Calculated properties

r²SCAN predicts that K1 Nb2 Se4 (space group Pmm2, orthorhombic) has a maximum local moment m_max of 0.29 μB, a Js of 0.04 T, a magnitude of the spin polarization at the Fermi level of 9 % and an E(lowest non-FM order) − E(FM) of 2 meV per magnetic atom.
r2SCAN+rVV10 gives Au2 Cs1 Cu1 S2 (space group P-31m, trigonal) a formation energy per atom of -0.55 eV/atom.
HSE (25% exact exchange in Si, 33% in Ge) defect energies with mass action predicts that Ge, doped with 10^20.55 cm⁻³ Ga, grown at 900 °C has a common logarithm of the number of holes per cubic centimeter of 20.55.
r2SCAN ΔSCF with a full core hole gives the H-Si-CH2-Si(O)-OCH3 dimer configuration with an applied strain of +1.5% an O 1s CLS of 0.18 eV and a ΔBE(Si 2p, left atom) of 0.55 eV.
RPBE predicts that a (21-30)-oriented NiAs-type NiSb surface has a H adsorption energy (RPBE) of -0.22 eV, a ΔE_ads(CH3) at the RPBE level of 1.04 eV and a DFT-RPBE adsorption energy of atomic hydrogen minus that of CH3 of -1.26 eV.
r2SCAN+rVV10 predicts that Be3ZnPo2Te2 (space group Pm) has a total magnetic moment per atom of 0.00 μ_B/atom.
r²SCAN gives Lu1 O8 V2 Y1 (space group I-4m2, tetragonal) a formation energy per atom of -3.27 eV/atom.
r²SCAN gives CsCl-type RuSi a total magnetic moment per atom of 0.00 μ_B/atom.
r²SCAN gives Pt1 Rh1 Sb1 (space group Pnma, orthorhombic) a formation energy per atom of -0.28 eV/atom.
r2SCAN+rVV10 predicts that Cd6 Cs2 Pd1 (space group C2/m, monoclinic) has a total magnetic moment per atom of 0.00 μ_B/atom.
r²SCAN gives La2 O6 Pt1 Zn1 (space group R-3, rhombohedral) an average volume per atom of 12.5 Å³/atom.
r²SCAN gives O4 Tl2 U1 (space group Cmce, orthorhombic) a formation energy per atom of -2.27 eV/atom.
r2SCAN+rVV10 gives a (0001)-oriented Al1 Ba1 Pt1 Sr1 surface (space group P3m1, trigonal) a surface energy σ of 0.29 J/m2.
r²SCAN predicts that Pt5SbP (space group P4/mmm) has an average volume per atom of 16.2 Å³/atom.
r²SCAN gives Al2 S4 Zn1 (space group Fd-3m, cubic) a D_calc of 3.27 g/cm3, a decomposition energy (negative if stable) of -27 meV atom⁻¹ and a cohesive energy per atom of 4.13 eV/atom. In experiments on it, the density is 3.306 g/cm³ (spinel, calculated from lattice parameter).
GGA-PBE gives a (103)-oriented B2 Ir2 Si1 surface (space group I4/mmm, tetragonal) a workfunction of 5.04 eV.
r²SCAN predicts that LiGa3O5 (space group C2/m) has a total magnetic moment per atom of 0.00 μ_B/atom.
r²SCAN gives a (100)-oriented L21 Pd2ZrAl surface a surface energy σ of 1.88 J/m2.
r²SCAN gives Cu: the Cu(100) surface with 1 Cu, 1 O and 1 H added, structure 645766 a total energy change from the initial state of -1.18 eV.
r2SCAN+rVV10 gives thortveitite-type Zn2P2O7 a formation energy per atom of -2.22 eV/atom. In experiments on Zn2P2O7 (C2/c), the formation enthalpy is -2.365 eV/atom (single crystal, 298.15 K).
r²SCAN gives ordered K0.5Na0.5ScO2 (space group R-3m, rhombohedral) an EST (hole) of 0.41 eV and a self-trapped hole level depth of 1.40 eV.
r²SCAN gives LuPtIn (space group P-62m) a formation energy per atom of -1.09 eV/atom.
r2SCAN+rVV10 predicts that quadruple perovskite Cs4Bi2CdCl12 has an average volume per atom of 31.8 Å³/atom.
r2SCAN+rVV10 predicts that Ca1 Li1 O4 P1 (space group I-4, tetragonal) has a total magnetic moment per atom of 0.00 μ_B/atom.